Computed values

Hf(NMe2)4 adsorbed on bare TiN(111), ending in Ti, coverage 0.68 per nm², reacted: split into HfC8H23N4 (on Ti) and H (on Ti), 2 C-H bonds opened and 1 Hf-H bond formed by rev-vdW-DF2 (remark: the same calculation in r2SCAN+rVV10 missed its lab check; other products may be lower) -> adsorption energy with surface reaction, referenced to the gas-phase molecule (exothermic negative) -6.69 eV
4H-SiC (P63mc), As on Si's site next to a vacancy of C, on the hexagonal site of Si and the quasi-cubic site of C, net spin 1 μB at charge 0 and 0 μB at charge -1 by r2SCAN -> generalized coordinate change ΔQ, charge states 0/-1 2.28 amu^½ Å, maximum displacement of any atom between the q = 0 and q = -1 geometries 0.31 angstrom
W (#229), titanium diffusion via vacancies, on W's site, paired with a vacancy of W by r2SCAN (remark: not checked against measurements) -> migration energy for three-dimensional diffusion 1.93 eV, highest transition-state energy among the impurity hops, referenced to the ground-state impurity–vacancy complex 1.37 eV, impurity–vacancy binding energy (positive if attractive) -0.08 eV
aqueous cleavage of the Ge-Ge bond of GeH3-GeH3 (a cluster model of germanium) by water, 3 further explicit waters, in pure water, direct path with no adduct by ωB97M-V/C-PCM//B3LYP-D4 (remark: this method missed its lab check; rough, as its top isn't a saddle; ωB97M-V's barriers for Ge and SiGe are far above those from measured etch rates) -> overall free-energy barrier ΔG‡ (25 °C, largest climb from the reactants or any earlier minimum) 184.1 kJ mol⁻¹, log10 of the pseudo-first-order Eyring rate constant per bond in s⁻¹ at 25 °C in pure water -19.5
wurtzite ZnO, (0001) film at -2% biaxial strain, uniform polarization reversal through the layered hexagonal structure by r2SCAN+rVV10 -> spontaneous polarisation along c, taken as half the switched charge 94.5 μC cm⁻², mean anion–cation relative displacement 1.391 angstrom, effective charge of an anion over its travel -1.95 e
dication [Mn(C₃H₄N₂)(H₂O)₅]²⁺ in water, octahedral, sextet, ligand bound by 1 ring N, protonated at ring N; ligand, in any protonation state: pyrazole by ωB97M-V/SMD//B3LYP-D4 with no outer waters -> HOMO level -9.600 eV, LUMO energy (may be a diffuse state) 0.362 eV, solvation energy ΔE_solv in implicit solvent -819.3 kJ mol⁻¹, total dipole moment (COM origin) 8.92 D
amorphous SiO₂ with 4.1×10¹⁴ OH/cm², reaction OH* + OctSH → C8H17S* + H2O (OctSH = 1-octanethiol), 2.90 nm² cell, gas at 10 Pa by transition-state theory on rev-vdW-DF2//r2SCAN+rVV10 (remark: this method missed its lab check on sticking probabilities; one patch of a glass that a learned potential made; the slab has a lower form) -> Arrhenius parameter Ea for the rate constant from the adsorbed state at 250 °C 1.59 eV, log10(k/s⁻¹) from the adsorbed state at 250 °C -4.2, log10 of the rate constant of the reverse reaction in s⁻¹ at 250 °C 0.1, base-10 logarithm of the reactive sticking coefficient, 250 °C -14.1
monoclinic HfO₂(010) sandwiched between Mo(110) electrodes with 5.6 additional O atoms/nm², O atom (bonded to 4 Hf at 2.12 to 2.31 Å; 4.3 Å into the monoclinic HfO2(010) from the electrode's outer plane) in a stack by LAK ΔSCF on r2SCAN geometries (remark: atoms' shifts narrowly missed their lab check; one small model of the interface; the oxide's binding energies are probably too high) -> O 1s XPS peak position in binding energy (EF = 0, calibrated to one measured peak) 531.33 eV
amorphous mixed oxide of indium, gallium and zinc in the atomic proportions 1:1:2, O atom (bonded to 2 Ga and 2 Zn; to 2 Ga and 1 Zn without the defect; 2.92 Å from the defect) at an O vacancy (charge 0; the missing O was bonded to 2 In and 2 Zn; nearest metals Zn at 1.7 Å, In at 2.2 Å, In at 2.6 Å, Zn at 3.0 Å and Ga at 3.1 Å) by HSE06 on r2SCAN geometries (remark: such values missed their lab check; a learned potential made the glass) -> ¹⁷O quadrupolar coupling constant C_Q 3.23 MHz
gas-phase reaction La(SiH3)Cl2 → LaCl2 + SiH3 by PBE0-D3(BJ) (remark: not checked against measurements) -> bond dissociation energy at 298 K (as an enthalpy) 228.6 kJ mol⁻¹, entropy of reaction at 298 K and 1 bar 135 J/(mol K)
gas-phase reaction Sb(NMe2)3 → Sb(NMe2)2 + NMe2 by a collision-limit estimate on ωB97M(2)//PBE0-D3(BJ) (remark: not checked against measurements) -> upper bound on log10(k∞/s⁻¹) at 200 °C -6.0, upper bound on log10(k∞/s⁻¹) at 300 °C -1.4, upper bound on log10(k∞/s⁻¹) at 400 °C 1.8
clean (0001) surface of ruthenium, H2O adsorbed on a full inhibitor layer of hexafluoroacetylacetone (enol) (bound by Hhfac → C5HO2F6* + ½ H2; 2.5 per nm²), 1.57 nm² cell by rev-vdW-DF2//r2SCAN+rVV10 (remark: r2SCAN+rVV10 missed its lab check on layers' densities and losses; includes a rearrangement of the surface) -> E_ads of the molecule (negative = bound) -0.70 eV
the reaction 3 RhCp(CO)2(g) + 4/3 Si3H8(g) → Rh3Si4(s) + 3 CpH(g) + 6 CO(g) + 23/6 H2(g) by optB88-vdW//rev-vdW-DF2 (remark: this method missed its lab check, putting depositions too far uphill) -> ΔEel for the reaction -1.49 eV, ΔG_rxn (200 °C, each gas at 1 bar) -6.68 eV, ΔG_rxn (300 °C, each gas at 1 bar) -7.69 eV, ΔG_rxn (400 °C, each gas at 1 bar) -8.68 eV
gas-phase ion-pair formation e⁻ + 4-MeOC6H4NH2 → C7H8NO⁺ (SMILES COc1ccc([NH])cc1) + H⁻ + e⁻, parent molecule: 4-methoxyaniline by r2SCAN-D4//ωB97X-D3(BJ) (remark: not checked against measurements) -> thermochemical threshold Eth(0 K) 10.03 eV
H-transfer step from adsorbed CH₃CH₂CH₂ to the Ir(211) surface, CH₃CH₂CH₂* → CH₃CH₂CH* + H* by RPBE//rev-vdW-DF2 (remark: not checked against measurements) -> reaction energy with each species adsorbed separately -0.50 eV
monoclinic (P21/c) ZrO2 with Be on 3.12% of the cation sites and compensating vacancies on 1.56% of the O sites, clamped to the polar phase's (001) plane at 0% biaxial strain, in its own lowest orientation, one quasi-random Zr31BeO63 cell by r2SCAN+rVV10 -> Q_Bader(Be), mean 1.76 e, Q_Bader(Zr), mean 2.68 e, Q_Bader(O), mean -1.35 e
second transition state in the aqueous cleavage of the Si-O bond of Si(C2H5)(OH)2-OSiH3 (a cluster model of a low-k film or a silane's monolayer) by HF, 3 further explicit waters, etchant at 1 mol/L, associative path; at this point: H transfer by B3LYP-D4/C-PCM -> Si-O bond distance (bond to the leaving group) 1.883 angstrom, imaginary frequency (absolute value) 540 cm^-1
AlOF (amorphous), reaction Al* + 3 F* + C2H6(g) → Al vacancy + AlF2(C2H5)(g) + HF(g) at a top Al atom (originally bonded to 4 F and 2 O), in a rebuilt form of the surface, 1.39 nm² cell by HSE06-D3(BJ)//r2SCAN+rVV10 (remark: r2SCAN+rVV10 missed its lab check on which materials etch; one site of one small amorphous model) -> overall ΔE per removed atom 7.01 eV
gaseous CF3CH2CF3, name: 1,1,1,3,3,3-hexafluoropropane by CCSD(T)//ωB97X-D3(BJ) (remark: not checked against measurements; the ion is at best metastable) -> EA (adiabatic, to the rearranged anion) -0.58 eV, VDE of the rearranged anion 3.18 eV
gaseous ethoxytrimethylsilane (SiMe3(OEt)), C atom (bonded to 2 H, O and C), isolated molecule by r2SCAN on r2SCAN+rVV10 geometries -> net Bader charge of the carbon atom in the ground state 0.62 e, C Bader charge (core-hole state, incl. hole charge) -0.54 e
isolated system of one neutral lithium atom and one neutral palladium atom, lowest electronic state found, head-on collision, by centre-of-mass energy by scalar-relativistic CCSD(T) (remark: not checked against measurements) -> minimum interatomic separation R_min in a collision at 1000 eV 0.3231 angstrom, minimum interatomic separation R_min in a collision at 3000 eV 0.1903 angstrom
amorphous mixed oxide of indium, gallium and zinc in the atomic proportions 1:1:4, Ga atom (bonded to 4 O at 1.84 to 1.90 Å), defect-free, quenched sample 1 by r2SCAN with semicore states (remark: such values missed their lab check; a learned potential made the glass) -> NQCC C_Q for Ga-71 35.4 MHz
amorphous mixed oxide of indium, gallium and zinc in the atomic proportions 5:1:6, Zn atom (bonded to 4 O; 3.23 Å from the defect) at an O vacancy (charge 0; the missing O was bonded to 2 In and 1 Ga; nearest metals Ga at 1.5 Å, In at 1.8 Å, Zn at 3.2 Å, In at 3.3 Å and Zn at 3.4 Å) by r2SCAN (remark: not checked against measurements; a learned potential made the glass; includes a lasting rearrangement of the glass; with the core hole its sign may differ) -> initial-state contribution to the Zn 1s binding energy shift from the average over Zn atoms in the defect-free film -0.07 eV, Zn 1s BE shift (initial state only, same atom, defective minus pristine) -0.29 eV
the gas-phase reaction Al(CH3CH(CH3)O)(CH3)2 + Si(OH)2(OSiH3)2 → Al(OSi(OH)(OSiH3)2)(CH3CH(CH3)O)(CH3) + CH4, second reactant: a molecular model of a geminal silanol; surface modeled: silica by PBE0-D3(BJ)//ωB97X-D3(BJ) (remark: not checked against measurements; the new group bends back onto the metal, which a surface may not allow) -> ΔH_rxn at 298 K -174.7 kJ mol⁻¹